At the LDA level, ordered Cs0.5Rb0.5NaCuP (Pm) shows a hole conductivity effective mass (directional harmonic mean) of 1.578 m_0.

At the LDA level, an isolated sheet of C3NH5Br (P-1) (2-layer) shows a hole conductivity effective mass (directional harmonic mean) of 5.767 m_0.

According to LDA, SnPtS2Se2 (Cm) has a hole conductivity effective mass (directional harmonic mean) of 0.478 m_0.

According to HSE06, ordered Al0.25In0.75P0.25As0.25Sb0.5 (Amm2) has a hole conductivity effective mass (directional harmonic mean) of 0.106 m_0 and a mixing enthalpy with respect to Amm2 Al4PAsSb2 and Amm2 In4PAsSb2 of 20.55 meV per atom.

At the GLLB-SC level, Ga3PAsSb (Cmc2_1) shows a hole conductivity effective mass (directional harmonic mean) of 0.131 m_0.

According to r²SCAN+D3(BJ), ordered InAl0.5Ga0.5O3 (Cm) (remark: doubtful) has a hole conductivity effective mass (directional harmonic mean) of 1.577 m_0.

At the PBEsol level, Sb2InSe4Cl (P-1) (remark: doubtful) shows a hole conductivity effective mass (directional harmonic mean) of 0.691 m_0.

According to LDA, an isolated sheet of SiBiTe3 (P-31m) (1L) has a hole conductivity effective mass (directional harmonic mean) of 0.801 m_0.

According to LDA, Ba2AlGa3Se8 (Pm) has a hole conductivity effective mass (directional harmonic mean) of 0.788 m_0.

At the LDA level, GaAl3BAs5 (R3m) (remark: doubtful: the gap is so narrow that the bands may be inverted) shows a hole conductivity effective mass (directional harmonic mean) of 0.121 m_0.

At the r²SCAN level, AlGaGe4Sb2 (I-4) (remark: doubtful: the gap is so narrow that the bands may be inverted) shows a hole conductivity effective mass (directional harmonic mean) of 0.048 m_0.

At the r²SCAN+D3(BJ) level, InAlSe3 (R3m) shows a hole conductivity effective mass (directional harmonic mean) of 0.821 m_0, a G_VRH of 19.38 GPa, a Hill-averaged Young's modulus of 49.52 GPa, an elastic stiffness constant C11 of 100.4 GPa and an elastic stiffness constant C12 of 32.94 GPa.

At the HLE17 level, MgCd2ZnS3Te (Pm) shows a hole conductivity effective mass (directional harmonic mean) of 0.464 m_0.

At the HISS level, CsCrSe2 (R-3m) shows a hole conductivity effective mass (directional harmonic mean) of 0.536 m_0 and a maximum spin magnetic moment on a single atom of 3.287 μB.

At the r²SCAN+rVV10 level, Mg3BeTe4 (P-43m) shows a hole conductivity effective mass (directional harmonic mean) of 0.451 m_0 and a mixing enthalpy with respect to F-43m BeTe and F-43m MgTe of 40.63 meV per atom.

According to PBEsol, CaGa2P2O7 (R32) has a hole conductivity effective mass (directional harmonic mean) of 1.868 m_0.

At the SOGGA level, CsYCdBr6 (P312) (remark: doubtful) shows a hole conductivity effective mass (directional harmonic mean) of 4.603 m_0.

According to HSE06, MgCd2ZnTe4 (Cm) has a hole conductivity effective mass (directional harmonic mean) of 0.309 m_0.

At the r²SCAN level, Ca3Y3AsP2S3 (Cm) shows a hole conductivity effective mass (directional harmonic mean) of 0.456 m_0, a G_VRH of 48.93 GPa, a Hill-averaged Young's modulus of 118.7 GPa, a mixing enthalpy with respect to R3m CaYAsS and R3m CaYPS of 1.013 meV per atom, a ν (Hill average) of 0.213 and an aggregate compressional wave velocity V_P of 6.082 km/s.

According to TPSS, IrPTe (P21/c) has a hole conductivity effective mass (directional harmonic mean) of 0.347 m_0.

At the revTPSS level, Mg6SiCTe2 (Fm-3m) shows a hole conductivity effective mass (directional harmonic mean) of 0.244 m_0.

At the LDA+U level, MnAuO3 (P2_1/m) (remark: not the ground state) shows a hole conductivity effective mass (directional harmonic mean) of 2.662 m_0 and a maximum spin magnetic moment on a single atom of 3.777 μB.

According to rVV10, Sb2S3 (P21/m) has a hole conductivity effective mass (directional harmonic mean) of 0.578 m_0.

According to HLE17, SrAlInGe2O8 (P3) (remark: doubtful) has a hole conductivity effective mass (directional harmonic mean) of 8.766 m_0.